DFT results

Within WC, L12 ScAl₃ [Pm3̄m] ((111)-plane biaxial strain: +1.6%) is found to have a D(E) averaged from about 0.2 eV below to about 0.2 eV above EF of 0.341 states/eV per atom and a mean carrier speed at the Fermi energy of 6.860 10⁵ m/s. Within DFT-PBEsol, N1 Ta1 [P6̄2m] is found to have a D(E) averaged from about 0.2 eV below to about 0.2 eV above EF of 0.095 states/eV per atom, an orientationally averaged unscreened plasma frequency of 3.273 eV, an intraband plasma frequency ωp (E ∥ ab) of 3.271 eV, a Drude plasma frequency for light polarized along c of 3.277 eV, a direction-averaged ρλ of 34.30 10⁻¹⁶ Ω m² and a (ρλ)_ab of 33.27 10⁻¹⁶ Ω m². TaTiGe2Si2 [F222] (on the lattice of HfTiGe2Si2) was studied in DFT-r2SCAN, where its D(E) averaged from about 0.2 eV below to about 0.2 eV above EF equals 0.305 states/eV per atom, its orientationally averaged unscreened plasma frequency equals 4.290 eV and its direction-averaged ρλ equals 19.30 10⁻¹⁶ Ω m². Within DFT-r2SCAN, Hf2 Ni3 S2 [R3̄m] is found to have a D(E) averaged from about 0.2 eV below to about 0.2 eV above EF of 0.593 states/eV per atom, a Hill shear modulus of 62.37 GPa, a Young's modulus (Voigt–Reuss–Hill average) of 163.9 GPa, an elastic stiffness coefficient c11 of 205.6 GPa, an elastic stiffness coefficient c12 of 92.35 GPa and an elastic stiffness coefficient c13 of 116.0 GPa. Within DFT-r2SCAN, β-AlPt is found to have a D(E) averaged from about 0.2 eV below to about 0.2 eV above EF of 0.306 states/eV per atom, an orientationally averaged unscreened plasma frequency of 8.248 eV and a direction-averaged ρλ of 8.062 10⁻¹⁶ Ω m². O2 Rb1 [I4/mmm] was studied in DFT-PBEsol, where its D(E) averaged from about 0.2 eV below to about 0.2 eV above EF equals 1.830 states/eV per atom, its mean carrier speed at the Fermi energy equals 1.092 10⁵ m/s, its Hill shear modulus equals 7.64 GPa, its Young's modulus (Voigt–Reuss–Hill average) equals 20.82 GPa, its elastic stiffness coefficient c11 equals 36.87 GPa and its elastic stiffness coefficient c12 equals 27.69 GPa. Within DFT-PBEsol, Al1 N1 Ti2 [P6₃/mmc] ((0001)-plane biaxial strain: -2.4%) is found to have a D(E) averaged from about 0.2 eV below to about 0.2 eV above EF of 0.442 states/eV per atom, an energy relative to the unstrained structure of 16.99 meV/atom and an avg. in-plane stress (+ = tension) of -9.273 GPa. MoRu2Al [P4/mmm] (on the lattice of TiRu2Al) was studied in DFT-PBE, where its D(E) averaged from about 0.2 eV below to about 0.2 eV above EF equals 0.665 states/eV per atom and its mean carrier speed at the Fermi energy equals 3.792 10⁵ m/s. C2 Mo1 W1 [P3̄m1] was studied in PW91, where its D(E) averaged from about 0.2 eV below to about 0.2 eV above EF equals 0.332 states/eV per atom and its mean carrier speed at the Fermi energy equals 3.599 10⁵ m/s. Within DFT (LDA), In2BAsSb2 [I-4m2] is found to have a D(E) averaged from about 0.2 eV below to about 0.2 eV above EF of 0.088 states/eV per atom. cubic Laves phase YAl₂ was studied in DFT-r2SCAN, where its D(E) averaged from about 0.2 eV below to about 0.2 eV above EF equals 0.532 states/eV per atom, its orientationally averaged unscreened plasma frequency equals 3.703 eV and its direction-averaged ρλ equals 17.69 10⁻¹⁶ Ω m². Within DFT-r2SCAN, alpha-NiS [P6₃/mmc] is found to have a D(E) averaged from about 0.2 eV below to about 0.2 eV above EF of 0.645 states/eV per atom, an orientationally averaged unscreened plasma frequency of 4.471 eV, an intraband plasma frequency ωp (E ∥ ab) of 3.804 eV, a Drude plasma frequency for light polarized along c of 5.569 eV, a direction-averaged ρλ of 11.10 10⁻¹⁶ Ω m² and a (ρλ)_ab of 15.24 10⁻¹⁶ Ω m².